Simulation summary

Formula, Symmetry, System, Theory, Remark, Surface energy [J/m2]
PdZn3, Pm-3m, "(111) surface, 6.6 Å film", LDA, doubtful: it includes the strain energy of another functional's geometry, 1.30
Hf2ZrRhAu2Al3(010) surface, "Amm2, no. 38", film thickness 5.8 Å, HSE, doubtful: it includes the strain energy of another functional's geometry, 2.11
Ti2AgAl3(11-20) surface, "P3m1, no. 156", film thickness 4.4 Å, r²SCAN, -, 1.44
Hf2ZrC3(110) surface, "I4/mmm, no. 139", film thickness 9.3 Å, MACE-MPA-0 (machine-learned potential), -, 2.03
Ti4TaRu5(101) surface, "P4/mmm, no. 123", film thickness 12.0 Å, HISS, doubtful: it includes the strain energy of another functional's geometry, 3.34
Zr3RuRh2(10-10) surface, "P-3m1, no. 164", film thickness 8.0 Å, r²SCAN, -, 1.79
InGa4As5(010) surface, "Cm, no. 8", film thickness 4.1 Å, r²SCAN, -, 0.53
Nb2CuC, P63/mmc, "(11-20) surface, 7.8 Å film", PET-OMat-S (machine-learned potential), -, 2.12
Pd7Cu4In(001) surface, "P-1, no. 2", film thickness 19.8 Å, GGA-PBEsol, -, 1.66
La2RuPd(110) surface, "Fm-3m, no. 225", film thickness 5.0 Å, mBEEF, doubtful: it includes the strain energy of another functional's geometry, 0.51
Ag2Cu5, I4/mmm, "(101) surface, 8.2 Å film", vdW-DF2, doubtful: it includes the strain energy of another functional's geometry, 0.82
CoPdSi(100) surface, "P4/nmm, no. 129", film thickness 10.5 Å, BEEF-vdW, doubtful: it includes the strain energy of another functional's geometry, 1.96